## LiAgCuBr4 (Imma)
r2SCAN+U+rVV10 results
Ag 4d PDOS per atom integrated over occupied states: 9.8
EF-referenced center of mass of the occupied Ag 4d partial DOS: -2.79 eV
Cu 3d PDOS per atom integrated over occupied states: 9.6
EF-referenced center of mass of the occupied Cu 3d partial DOS: -3.50 eV
Br 4p PDOS per atom integrated over occupied states: 5.5
EF-referenced center of mass of the occupied Br 4p partial DOS: -2.64 eV

## Pa1 Rb2 S3 (C2/m, No. 12)
r2SCAN+rVV10 results
mean atomic volume: 30.1 Å³ per atom